{"formula": "bare Cu₂O(111) surface", "case": "ordered monolayer of the amine C8H19N (R-NH2 → RNH2*, R = octyl), 4.84 molecules per nm², 3 per cell", "xc": "r2SCAN+rVV10 on rev-vdW-DF2 geometries", "remark": "not checked against measurements; a non-stoichiometric surface may be more stable; not every molecule is bonded to the surface; includes a rearrangement of the surface", "reaction energy per molecule relative to the uncoated surface and gas-phase molecules (negative = favorable) [eV]": -1.97}
{"formula": "gas-phase reaction Ru(C2H5)Cp(CO)2 + SiF(OSiH3)3 → RuCpF(CO)2 + Si(OSiH3)3(CH2CH3)", "case": "second reactant: a molecular model of a fluoride; surface modeled: silica", "xc": "r2SCAN-D4//ωB97X-D3(BJ)", "remark": "not checked against measurements; part of the path wasn't followed, so the barrier may be higher", "activation enthalpy at 298 K relative to the separated reactants on the singlet surface [kJ/mol]": 196.3}
{"formula": "free pair of neutral selenium and tungsten atoms", "case": "lowest electronic state found, head-on collision, by centre-of-mass energy", "xc": "scalar-relativistic MP2", "remark": "not checked against measurements", "turning-point distance for a collision energy of 1000 eV [Å]": 0.672}
{"formula": "bare Si(100) in the p(2×2) buckled-dimer reconstruction", "case": "I atom (in H2ISi; bonded to Si, and to Si of the surface) of reacted SiH2I2 (split into H2ISi (on Si) and I (on Si)), coverage 0.85 per nm²", "xc": "PBEsol ΔSCF on r2SCAN+rVV10 geometries", "remark": "its lab check passed, but had no case like this; other products may be lower", "EB(I 3d5/2) (adsorbate-free surface E_vac = 0, calibrated to one experimental line) [eV]": 625.70}
{"formula": "α-cristobalite SiO2(101) with 4.9 single silanols per nm²", "case": "reaction O-H* + SiMe3(OEt) → O-SiMe2(OEt)* + CH4 (first ligand exchange), 1.63 nm² cell", "xc": "r2SCAN+rVV10", "remark": "not checked against measurements", "ΔE_ads before reaction (negative if bound) [eV]": -0.87, "reaction energy ΔE, separated reactants → separated products [eV]": -1.99, "reaction energy from separated reactants to adsorbed products, before desorption [eV]": -2.17, "E_des of the gaseous product [eV]": 0.18}
{"formula": "amorphous InGaZnO4 of low density (5.24 g/cm³)", "case": "Ga atom (bonded to 4 O at 1.83 to 1.90 Å), defect-free, quenched sample 1", "xc": "LAK on r2SCAN geometries", "remark": "such values missed their lab check; a learned potential made the glass", "gallium-71 quadrupolar coupling C_Q [MHz]": 14.1}
{"formula": "L21 Ni₂CuSn", "case": "r2SCAN structure", "xc": "LAK", "remark": "the lattice has imaginary phonons at 295 K in one or more functionals", "⟨vF⟩ [×10⁵ m/s]": 6.77}
{"formula": "one In atom on free-standing pristine monolayer 1T-PtSe2", "xc": "HSE06+rVV10 on r2SCAN+rVV10 geometries", "remark": "not checked against measurements", "permeation barrier across the sheet, referenced to the lowest-energy site [eV]": 2.07}
{"formula": "gaseous TaMe3", "case": "name: trimethyltantalum", "xc": "ωB97M-V without VV10//ωB97X-D3(BJ)", "remark": "a ground state's spin is unsure; spin-contaminated", "permanent electric dipole moment [D]": 0.01}
{"formula": "monoclinic HfO2", "sg": "P21/c", "case": "Si on Hf's site next to a vacancy of O, charge -2, on the O site with 3 Hf at 2.04 to 2.14 Å, atom: Si with 2 O at 1.76 to 1.79 Å and 1 Hf at 2.81 Å, part of the defect", "xc": "r2SCAN meta-GGA", "QTAIM atomic charge of Si in the ground state [e]": 0.99}
{"formula": "the reaction SiHN(C(CH3)(NCH3))(CH3)* → SiN(C(CH3)(NCH3))(CH3)* + H* on Ru(10-11)", "xc": "optB88-vdW//rev-vdW-DF2", "remark": "the same calculation in rev-vdW-DF2 missed its lab check; no saddle, as the path falls straight to the products", "activation energy along the proposed path, from the adsorbed reactant [eV]": 0.49}
{"formula": "hexagonal BN", "case": "Sr substitutional on B", "xc": "DD-RSH-CAM", "d_min(Sr–N), q = +1 [Å]": 2.39, "distance of the Sr atom from the lattice site, charge +1 [Å]": 1.39, "d_min(Sr–N), q = 0 [Å]": 2.27, "distance of the Sr atom from the lattice site, charge 0 [Å]": 1.22, "d_min(Sr–N), q = -1 [Å]": 2.25, "distance of the Sr atom from the lattice site, charge -1 [Å]": 1.15}
{"formula": "O vacancy in amorphous In–Zn–O with a cation ratio In:Zn of 1:1", "case": "162-atom sample no. 7", "xc": "HSE06 (relaxed in HSE06)", "remark": "a learned potential made the glass; not checked against measurements; corrected for the glass's own relaxation", "percolation threshold energy for long-range hopping above the most stable site, charge state +2 [eV]": 1.43}
{"formula": "4H-SiC", "sg": "P63mc", "case": "B on C's site next to interstitial H, 4H polytype, charge 0, Cs symmetry, local vibrational mode: the highest of 2, mainly a stretch of B-H", "xc": "r2SCAN meta-GGA", "fractional contribution of the defect's hydrogen atom to the kinetic energy of the mode": 0.92, "fractional contribution of the defect's boron atom to the kinetic energy of the mode": 0.08, "inclination to the c axis of the motion of the hydrogen atom in the defect [degrees]": 54}
{"formula": "H/Ge(100)-(2×1) at 1 ML coverage (one H on each dimerized Ge)", "case": "band of the rock of CH3 bonded to N (mixed with the N-C stretch of CH2 bonded to C and N; the higher in wavenumber of 2 such; 3 modes per cell) at the reacting site after the step Ge-H* + Hf(NEtMe)4 → Ge-Hf(NEtMe)3* + HNEtMe, 1.3 nm² cell", "xc": "DFT (PBEsol)", "remark": "the product may have lower forms", "harmonic band position averaged over modes with intensities as weights [1/cm]": 1232}
{"formula": "fifth transition state in the aqueous cleavage of the Si-N bond of Si(NH2)3-NHSiH3 (a cluster model of silicon nitride) by HF with H3PO4", "case": "3 further explicit waters, etchant at 1 mol/L, its parts already together, associative path; at this point: H transfer", "xc": "B3LYP-D4/C-PCM", "r(Si–N_leaving) [Å]": 1.875, "abs(ν_imag) [1/cm]": 863}
{"formula": "adsorbate-free Si-terminated Ge(001) surface with 2×1 periodicity", "case": "reaction SiH3CH3(g) → SiH2CH3* + H* (dissociative adsorption) at the two atoms of one dimer (bare Si and bare Si), 2.56 nm² cell", "xc": "transition-state theory on HSE06-D3(BJ)//r2SCAN+rVV10", "remark": "r2SCAN+rVV10 missed its lab check on barriers", "common logarithm of the barrier-crossing frequency per free site, in s⁻¹, from the gas at 1 Torr and 300 °C": 4.8, "common logarithm of the barrier-crossing frequency per free site, in s⁻¹, from the gas at 1 Torr and 400 °C": 4.4, "common logarithm of the barrier-crossing frequency per free site, in s⁻¹, from the gas at 1 Torr and 500 °C": 4.0, "log k (base 10, s⁻¹) referenced to the adsorbed state, T = 300 °C": 9.8, "log k (base 10, s⁻¹) referenced to the adsorbed state, T = 400 °C": 10.1, "log k (base 10, s⁻¹) referenced to the adsorbed state, T = 500 °C": 10.4}
{"formula": "Al1 Ni1", "sg": "Pm-3m, No. 221", "case": "vacancy-assisted Pd migration, on Al's site, paired with a vacancy of Al", "xc": "optB86b-vdW on r2SCAN geometries", "remark": "the same calculation in r2SCAN missed its lab check; an upper bound", "diffusion activation energy at constant vacancy concentration [eV]": 1.85}
{"formula": "a-In-Zn-O (In:Zn = 1:3) containing an H_i defect", "xc": "r2SCAN meta-GGA", "remark": "a learned potential made the glass; not checked against measurements; the RPA puts such levels lower in energy", "std. dev. over samples of the (+1/-1) CTL (lowest-energy site per charge state, hydride sites only at charge -1) [eV]": 0.10}
{"formula": "the gas-phase dissociative electron attachment e⁻ + SiH2(OMe)2 → SiH(OMe)2⁻ + H", "xc": "PBE0-D3(BJ)//ωB97X-D3(BJ)", "remark": "not checked against measurements", "thermochemical threshold at 0 K [eV]": 2.64}
{"formula": "silicon vacancy defect on the (10-10) surface (Si termination) of C40-structured TaSi₂", "case": "top atoms shifted to the lowest form found in the cut's own cell", "xc": "DFT (PBEsol)", "remark": "not checked against measurements; a lower form of the defect may exist; this form of the face wouldn't be stable in equilibrium", "effective formation energy for the stoichiometric composition of the bulk at 300 °C, relative to that bulk [eV]": 0.15}
{"formula": "clean W(110)", "case": "O atom (bonded to C and Hf) of intact adsorbed Hf(OMe)4, coverage 0.88 per nm²", "xc": "RPBE ΔSCF on r2SCAN+rVV10 geometries", "remark": "not checked against measurements", "core-level O 1s binding-energy shift (relative to O bonded to C and Hf in gaseous Hf(OMe)4, after adding the adsorbate-free surface's work function) [eV]": -0.64}
{"formula": "AlN in the flat-layer P6_3/mmc-type hexagonal structure (planarity imposed), 4.17% of cation sites occupied by Yb", "case": "stress-free, one quasi-random Al46Yb2N48 cell", "xc": "DFT (PBEsol)", "remark": "not checked against measurements", "total energy relative to the wurtzite structure [meV per formula unit]": 179.3}
{"formula": "clean Mo(110)", "case": "surface Mo atom (bonded to H and 10 Mo, and to C and Mo of the adsorbate; 0.1 Å above the adsorbate-free surface's top heavy atom; one of 2 alike) beside reacted Mo(C6H6)2 (split into C12H11Mo (on Mo) and H (on Mo)), coverage 0.89 per nm²", "xc": "PBEsol ΔSCF on r2SCAN+rVV10 geometries", "remark": "its lab check passed, but had no case like this; other products may be lower", "Mo 3d5/2 core-level binding energy (CLBE, Fermi-level reference, aligned to one measured peak) [eV]": 227.78, "Mo 3d5/2 core-level shift with respect to the substrate line [eV]": -0.11}